DFT results

SevenNet-l3i5 (machine-learned potential) run on tetragonal IrCu7 (space group P4/mmm), uniaxial [110] strain of +1.5% finished: energy relative to the unstrained structure = 0.964 meV per atom, uniaxial stress (tension positive) = 1.600 GPa
PET-OMat-S (machine-learned potential) run on orthorhombic CoNiAl2 (space group Cmmm), (001) biaxial strain, ε = +1% finished: energy relative to the unstrained structure = 1.333 meV per atom, average in-plane normal stress (+ tensile, − compressive) = 1.862 GPa
r2SCAN+rVV10 run on rhombohedral Mg2CdHg3O6 (space group R3), +2% equibiaxial strain in (0001), other strain components zero finished: energy relative to the unstrained structure = 7.003 meV per atom, average in-plane normal stress (+ tensile, − compressive) = 3.628 GPa
EAM (force field) run on tetragonal Co3Ni4Cu (space group P4mm), uniaxial [100] strain of +2% finished: energy relative to the unstrained structure = 2.519 meV per atom, uniaxial stress (tension positive) = 3.477 GPa
GGA-PBEsol run on trigonal InAl7N8 (space group P3m1), (10-10) biaxial strain, ε = +2% (remark: doubtful) finished: energy relative to the unstrained structure = 9.972 meV per atom
GGA-PBE run on CsI (space group Fm-3m), +3% biaxial strain in the (111) plane, other dimensions held finished: energy relative to the unstrained structure = 6.005 meV per atom, average in-plane normal stress (+ tensile, − compressive) = 0.493 GPa
RPBE run on cubic ZnO (space group F-43m), under uniaxial strain of +3% in the [111] direction, other dimensions fixed finished: energy relative to the unstrained structure = 8.034 meV per atom, uniaxial stress (tension positive) = 6.359 GPa
rev-vdW-DF2 run on cubic KNbO3, uniaxial [111] strain of -0.8% finished: energy relative to the unstrained structure = 0.627 meV per atom, uniaxial stress (tension positive) = -1.929 GPa
GGA-PBEsol run on cubic Cs2PdI6 (space group Fm-3m), under uniaxial strain of +2% in the [110] direction, other dimensions fixed finished: energy relative to the unstrained structure = 0.893 meV per atom, uniaxial stress (tension positive) = 0.359 GPa
MACE-MPA-0 (machine-learned potential) run on WMoS4, sheet, +1.5% uniaxial strain along a shortest lattice vector finished: energy relative to the unstrained structure = 2.924 meV per atom, 2D uniaxial stress σ (positive in tension) = 2.076 N/m
PET-OMAD-S (machine-learned potential) run on monoclinic ScInN2 (space group C2/m), (001) biaxial strain, ε = +0.8% finished: energy relative to the unstrained structure = 1.774 meV per atom, average in-plane normal stress (+ tensile, − compressive) = 2.975 GPa
Tersoff (force field) run on 4H diamond (C), uniaxial [0001] strain of +0.8% finished: energy relative to the unstrained structure = 1.453 meV per atom, uniaxial stress (tension positive) = 10.15 GPa
MACE-MPA-0 (machine-learned potential) run on monoclinic Pt2Ni2SiGe3 (space group Pm), (001) biaxial strain, ε = -1% finished: energy relative to the unstrained structure = 1.863 meV per atom, average in-plane normal stress (+ tensile, − compressive) = -2.014 GPa
PET-OMat-S (machine-learned potential) run on monoclinic Au2CuSn3 (space group Cm), (010) biaxial strain, ε = -3% finished: energy relative to the unstrained structure = 13.91 meV per atom, average in-plane normal stress (+ tensile, − compressive) = -3.306 GPa
PET-MAD-S 1.6 (machine-learned potential) run on cubic In4AsN3 (space group P-43m), uniaxial [111] strain of +1.5% finished: energy relative to the unstrained structure = 1.897 meV per atom, uniaxial stress (tension positive) = 2.206 GPa
GFN1-xTB (tight binding) run on monoclinic Ga3AlP3As (space group Cm), (001) biaxial strain, ε = +1.5% finished: energy relative to the unstrained structure = 3.571 meV per atom, average in-plane normal stress (+ tensile, − compressive) = 1.685 GPa
r²SCAN run on BaSrTiPbO6 (space group Pmm2), +0.8% biaxial strain in the (001) plane finished: energy relative to the unstrained structure = 1.525 meV per atom, average in-plane normal stress (+ tensile, − compressive) = 2.154 GPa
MACE-MPA-0 (machine-learned potential) run on FeB-type TiSi, under uniaxial strain of +3% in the [010] direction, other dimensions fixed finished: energy relative to the unstrained structure = 10.12 meV per atom, uniaxial stress (tension positive) = 7.131 GPa
PET-OMat-S (machine-learned potential) run on Cu2NF (space group P-4m2), -1.5% biaxial strain in the (001) plane finished: energy relative to the unstrained structure = 2.016 meV per atom, average in-plane normal stress (+ tensile, − compressive) = -1.841 GPa
PBE+U run on cubic Cu2O (space group Pn-3m), uniaxial [111] strain of +3% finished: energy relative to the unstrained structure = 0.397 meV per atom, uniaxial stress (tension positive) = 0.298 GPa
PET-OMAD-S (machine-learned potential) run on trigonal HgZn3Se2Te2 (space group P3m1), (0001) biaxial strain, ε = +3% finished: energy relative to the unstrained structure = 11.75 meV per atom, average in-plane normal stress (+ tensile, − compressive) = 2.297 GPa
PET-OMAD-S+D3(BJ) (machine-learned potential) run on monoclinic Ag3VO4 (space group C2/c), (001) biaxial strain, ε = -2.25% finished: energy relative to the unstrained structure = 2.940 meV per atom, average in-plane normal stress (+ tensile, − compressive) = -1.565 GPa
PBE+D3(BJ) run on hexagonal LiBaP (space group P-62m), +2.4% equibiaxial strain in (0001), other strain components zero finished: energy relative to the unstrained structure = 7.281 meV per atom, average in-plane normal stress (+ tensile, − compressive) = 1.808 GPa
GGA-PBEsol run on triclinic CHfSiO6 (space group P1), (100) biaxial strain, ε = +3% finished: energy relative to the unstrained structure = 14.89 meV per atom, average in-plane normal stress (+ tensile, − compressive) = 6.591 GPa
GGA-PBEsol run on monoclinic Sc5Al2N7 (space group C2/m), -1.5% equibiaxial strain in (001), other strain components zero finished: energy relative to the unstrained structure = 9.207 meV per atom, average in-plane normal stress (+ tensile, − compressive) = -9.084 GPa
GFN1-xTB (tight binding) run on B20 CoSi, uniaxial [110] strain of -1.5% finished: energy relative to the unstrained structure = 1.621 meV per atom, uniaxial stress (tension positive) = -3.036 GPa
PET-OMAD-S (machine-learned potential) run on cubic Zr2CuSe4 (space group Fd-3m), (110) biaxial strain, ε = -0.5% finished: energy relative to the unstrained structure = 0.283 meV per atom, average in-plane normal stress (+ tensile, − compressive) = -0.447 GPa
rigid-ion Morse (force field) run on orthorhombic GeSi2O6 (space group C222), (001) biaxial strain, ε = +1.5% finished: energy relative to the unstrained structure = 2.696 meV per atom, average in-plane normal stress (+ tensile, − compressive) = 1.923 GPa
SevenNet-0 (machine-learned potential) run on trigonal Ga5AlPAs5 (space group P3m1), under uniaxial strain of +1.5% in the [1-100] direction, other dimensions fixed finished: energy relative to the unstrained structure = 1.620 meV per atom, uniaxial stress (tension positive) = 1.474 GPa
Stillinger-Weber (force field) run on trigonal HgZnSe2 (space group P3m1), +1.6% equibiaxial strain in (10-10), other strain components zero finished: energy relative to the unstrained structure = 5.170 meV per atom, average in-plane normal stress (+ tensile, − compressive) = 2.013 GPa
PET-OMAD-S (machine-learned potential) run on M'-YTaO4 (space group P2/c), (010) biaxial strain, ε = +1.2% finished: energy relative to the unstrained structure = 3.642 meV per atom, average in-plane normal stress (+ tensile, − compressive) = 3.933 GPa
rev-vdW-DF2 run on trigonal W3MoS4Te4 (space group P3m1), (0001) biaxial strain, ε = -2% (remark: doubtful) finished: energy relative to the unstrained structure = 12.19 meV per atom